Task: estimate the transition-state theory on rev-vdW-DF2//r2SCAN+rVV10 result for MoO2Cl2 adsorbed on a full inhibitor layer of acetic acid (bound by AcOH + OH* → C2H3O2* + H2O; 4.1 per nm²) on amorphous MoO3, OH coverage 4.1 nm⁻² (native MoOx model) (1.46 nm² cell) (remark: not checked against measurements; a structure isn't fully relaxed; one patch of a glass that a learned potential made; the reference layer relaxed to a lower form; with estimated vibrations).
Answer: log10 of the rate constant of molecular desorption in s⁻¹ (250 °C) 12.6

Task: estimate the RPBE//r2SCAN+rVV10 result for an inhibitor layer of pinacolborane (bound by HBpin → BC6H12O2* + ½ H2) on clean Mo(110) (1.54 nm² cell) (remark: r2SCAN+rVV10 missed its lab check on layers' densities and losses).
Answer: saturation coverage (until sites run out or further molecules gain over 1.5 eV less than the first) 2.6 molecules per nm²

Task: estimate the transition-state theory on rev-vdW-DF2//r2SCAN+rVV10 result for the reaction Ru(EtCp)2 → C14H17Ru* + H* (by C-H scission; Ru(EtCp)2 = bis(ethylcyclopentadienyl)ruthenium) at a full inhibitor layer of acetone (bound by acetone → C3H5O* + ½ H2; 4.4 per nm²) on clean Ru(0001) (1.57 nm² cell, gas at 10 Pa) (remark: not checked against measurements; a spectator ligand has slipped on or left its metal; an unconfirmed saddle; the inhibitors move aside, over an unknown barrier; with estimated vibrations).
Answer: Arrhenius activation energy of the reaction from the adsorbed state (250 °C) 2.71 eV, log10 of the rate constant of the reaction from the adsorbed state in s⁻¹ (250 °C) -13.2, log10 of the reverse rate constant in s⁻¹ (250 °C) -0.5 and log10 of the reaction probability per collision (250 °C) -25.9

Task: estimate the transition-state theory on optB88-vdW//r2SCAN+rVV10 result for the reaction Mo(PhEt)2 → Mo(PhEt)* + PhEt (Mo(PhEt)2 = bis(ethylbenzene)molybdenum) on amorphous HfO2 with no terminating surface groups (1.19 nm² cell, gas at 10 Pa) (remark: r2SCAN+rVV10 missed its lab check on sticking probabilities; a higher saddle may lie on the way; a lower path may exist; an unconfirmed saddle; an upper limit; one patch of a glass that a learned potential made).
Answer: log10 of the reaction probability per collision (250 °C) -7.8